Calculated properties

GeBi2Te4 (space group R-3m), point defect Zr_{Bi}, 1 in 8 | rVV10 | substitution energy: -0.96 eV
Mg4STe3 (space group Pmn21), Br substituting for S, 1 in 4 | TM (remark: doubtful: it includes the strain energy of another functional's geometry) | substitution energy: 2.23 eV
CdSb2 (space group P-3m1), point defect P_{Sb}, 1 in 18 | PET-MAD-S 1.6 (machine-learned potential) | substitution energy: 0.38 eV
Ga4VO8 (space group C2/m), point defect Sn_{Ga} (4-fold site), 1 in 8 | DFT-HSE06 (remark: doubtful: it includes the strain energy of another functional's geometry) | substitution energy: 2.46 eV
Cu3SbTe4 (space group I-42m), point defect Ag_{Cu} (site 2 of 2), 1 in 12 | DFT-r2SCAN | substitution energy: 0.19 eV
Sr3In11 (space group C2/m), point defect La_{Sr} (12-fold site), 1 in 6 | MACE-MPA-0 (machine-learned potential) | substitution energy: -0.02 eV
Co7Si (space group Fm-3m), point defect Sb_{Si}, 1 in 4 | DFT-PBEsol | substitution energy: 1.70 eV
A15 V3Pd, point defect W_{Pd}, 1 in 8 | vdW-DF3-opt2 | substitution energy: 0.07 eV
Cu2O (space group Pn-3m), point defect Na_{Cu}, 1 in 16 | r²SCAN+SOC | substitution energy: -1.30 eV
ordered W0.25Mo0.75SeTe (space group Pmm2), point defect Ta_{Mo} (site 3 of 3), 1 in 6 | DFT-r2SCAN (remark: doubtful: it includes the strain energy of another functional's geometry) | substitution energy: -0.20 eV
YFe4As2 (space group P42/mnm), point defect P_{As}, 1 in 8 | SOGGA (remark: doubtful: it includes the strain energy of another functional's geometry) | substitution energy: -0.90 eV
LaYPdCu (space group F-43m), point defect Li_{Cu}, 1 in 8 | DFT-HSE06 | substitution energy: 0.40 eV
chalcopyrite AgInSe2 (space group I-42d), Ta substituting for Ag, 1 in 8 | DFT-PBEsol (remark: doubtful: it includes the strain energy of another functional's geometry) | substitution energy: 2.07 eV
Ga4Al3As7 (space group P1), Sn substituting for Al (site 2 of 2), 1 in 6 | DFT-HSE06 (remark: doubtful) | substitution energy: 2.26 eV
ScCuSnS3 (space group P21/m), point defect Hg_{Cu}, 1 in 6 | DFT-HSE06 (remark: doubtful: it includes the strain energy of another functional's geometry) | substitution energy: 2.48 eV
Ba2HgSbBi (space group Cmc21), point defect S_{Sb}, 1 in 6 | DFT-HSE06 (remark: doubtful) | substitution energy: -1.35 eV